Simulation summary

We ran HSE06 on KRhSeS in C2/m, no. 12 and found that its bulk modulus is 65 GPa.
We ran PET-OMAD-S (machine-learned potential) on Ag3AuSe2 in R32 and found that its bulk modulus is 66 GPa.